formula  system  theory  remark  result
hydroxylated α-cristobalite SiO2(101) with 4.9 single silanols per nm²  reaction O-Hf(NEtMe)3* + H2O2 → O-Hf(NEtMe)2(OOH)* + HNEtMe (co-reactant's ligand exchange; following O-H* + Hf(NEtMe)4 → O-Hf(NEtMe)3* + HNEtMe; the grafted Hf is bonded to one O and one OH of the surface), lateral cell area of 1.63 nm²  transition-state theory on RPBE//r2SCAN+rVV10  r2SCAN+rVV10 missed its lab check on barriers; a barrierless path may exist  log k (base 10, s⁻¹) referenced to the adsorbed state, T = 100 °C 8.6; log k (base 10, s⁻¹) referenced to the adsorbed state, T = 200 °C 9.3; log k (base 10, s⁻¹) referenced to the adsorbed state, T = 300 °C 9.8; log k (base 10, s⁻¹) referenced to the adsorbed state, T = 400 °C 10.1
H-covered Si0.5Ge0.5(001)-2×1, strained to the lattice of Si (−2.0%)  reaction H* + H* → H2(g) (recombinative desorption) at neighbouring atoms of two dimers in one row (Si-H and Ge-H), 2.36 nm² cell  transition-state theory on RPBE//r2SCAN+rVV10  r2SCAN+rVV10 missed its lab check on barriers; one random arrangement of the alloy  common logarithm of the reaction rate constant over the barrier (s⁻¹) at T = 400 °C 1.5; common logarithm of the reaction rate constant over the barrier (s⁻¹) at T = 600 °C 4.5; common logarithm of the reaction rate constant over the barrier (s⁻¹) at T = 800 °C 6.3; common logarithm of the reaction rate constant over the barrier (s⁻¹) at T = 1000 °C 7.6
otherwise H-covered Si(001)-2×1  reaction GeH2* → Ge* + H2(g) (elimination from an adsorbed fragment; the group's H leaves with one of its own H atoms) bridging neighbouring atoms of two dimers in one row (Si and Si), 2.36 nm² cell  transition-state theory on ωB97M-V//r2SCAN+rVV10  not checked against measurements  common logarithm of the reaction rate constant over the barrier (s⁻¹) at T = 400 °C 0.8; common logarithm of the reaction rate constant over the barrier (s⁻¹) at T = 600 °C 3.8; common logarithm of the reaction rate constant over the barrier (s⁻¹) at T = 800 °C 5.7; common logarithm of the reaction rate constant over the barrier (s⁻¹) at T = 1000 °C 7.0